Simulation summary

Formula, Case, Method, Remark, Result
"V-doped Ge (Fd-3m, 3.12 at.% substitutional V, 1.4×10²¹ cm⁻³)", "neutral dopants in a periodic supercell, undoped r2SCAN lattice parameters, without SOC, CBM taken at L", r2SCAN meta-GGA, the same calculation in HSE06 missed its lab check; the band edge that is followed isn't the host's outermost in this method, computed change in the band gap on doping (between the host-like band edges) 0.363 eV
cubic SrTiO3 (Pm-3m) containing 1.0×10²¹ cm⁻³ substitutional F on O sites (2.08% site fraction), "periodic dopants in charge state q = 0, undoped lattice parameters from r2SCAN, w/o SOC", LAK on r2SCAN geometries, the same calculation in HSE06 missed its lab check; forms that distort the whole host were lower, computed change in the band gap on doping (between the host-like band edges) 0.135 eV
cubic BN (F-43m) containing 1.3×10²¹ cm⁻³ substitutional C on N sites (1.56% site fraction), "ordered doping, neutral 3m-symmetry centers, lattice parameters constrained to undoped r2SCAN values, excluding spin-orbit coupling", TASK on r2SCAN geometries, "not checked against measurements; another form is close in energy, and other methods may prefer it; other states lie between the host-like edges", computed change in the band gap on doping (between the host-like band edges) -0.070 eV
W-doped anatase TiO2 (I41/amd) with 3.12% of the Ti sites substituted (9.1×10²⁰ cm⁻³), "periodic dopants in charge state q = 0, undoped lattice parameters from r2SCAN, w/o SOC", TASK on r2SCAN geometries, the same calculation in HSE06 missed its lab check, computed change in the band gap on doping (between the host-like band edges) 0.091 eV
lithium-doped CdTe (F-43m) with a dopant concentration of 9.0×10²⁰ atoms/cm³ (6.25% of the cadmium replaced), "without spin-orbit coupling, r2SCAN+rVV10 cell size and shape kept as before doping, periodically spaced neutral dopants", TASK on r2SCAN geometries, the same calculation in HSE06 missed its lab check, computed change in the band gap on doping (between the host-like band edges) 0.152 eV
InAlP2 (P-4m2) containing 1.4×10²¹ Sn atoms/cm³ in place of 12.5% of the In atoms, "neutral dopants arranged periodically in an ordered alloy, fixed undoped r2SCAN cell, without spin-orbit interaction", LAK on r2SCAN geometries, the same calculation in HSE06 missed its lab check; its carriers are neither clearly free nor bound, computed change in the band gap on doping (between the host-like band edges) -0.051 eV
cubic SrTiO3 (Pm-3m) containing 1.0×10²¹ cm⁻³ substitutional Cl on O sites (2.08% site fraction), "periodic dopants in charge state q = 0, undoped lattice parameters from r2SCAN, w/o SOC", r2SCAN meta-GGA, the same calculation in HSE06 missed its lab check; forms that distort the whole host were lower, computed change in the band gap on doping (between the host-like band edges) 0.110 eV
oxygen-doped 2H-MoS2 (P63/mmc) at a doping level of 7.7×10²⁰ atoms/cm³ (2.08% S-site substitution), "layered bulk crystal, periodic neutral dopants, pristine r2SCAN+rVV10 cell, no SOC", LAK on r2SCAN+rVV10 geometries, the same calculation in HSE06 missed its lab check; other states lie between the host-like edges, computed change in the band gap on doping (between the host-like band edges) 0.011 eV
"MgZnO2 (Pmc2₁) with Zr replacing 3.12% of the Mg atoms, a dopant density of 6.6×10²⁰ cm⁻³", "neutral dopants arranged periodically in an ordered alloy, fixed undoped r2SCAN cell, without spin-orbit interaction", r2SCAN meta-GGA, the same calculation in HSE06 missed its lab check, computed change in the band gap on doping (between the host-like band edges) -0.067 eV
2H-WSe2 (P63/mmc) with Cl on 1.56% of the Se sites (5.0×10²⁰ cm⁻³), "bulk layered crystal, periodic array of neutral dopants, at the undoped r2SCAN+rVV10 lattice, no spin-orbit coupling", r2SCAN on r2SCAN+rVV10 geometries, the same calculation in HSE06 missed its lab check, computed change in the band gap on doping (between the host-like band edges) -0.035 eV
magnesium-doped InSb (F-43m) with a dopant concentration of 9.0×10²⁰ atoms/cm³ (6.25% of the indium replaced), "without spin-orbit coupling, r2SCAN+rVV10 cell size and shape kept as before doping, periodically spaced neutral dopants", HSE06 on r2SCAN geometries, this method missed its lab check, computed change in the band gap on doping (between the host-like band edges) 0.119 eV
oxygen-doped silicon (Fd-3m) with a substitutional dopant concentration of 7.7×10²⁰ cm⁻³ (1.56 at.%), "periodic neutral dopants on C_2v sites, pristine r2SCAN cell, no SOC", HSE06 on r2SCAN geometries, not checked against measurements; other states lie between the host-like edges, computed change in the band gap on doping (between the host-like band edges) 0.105 eV; computed gap between the doped cell's filled and empty bands (at the sampled k-points) 0.671 eV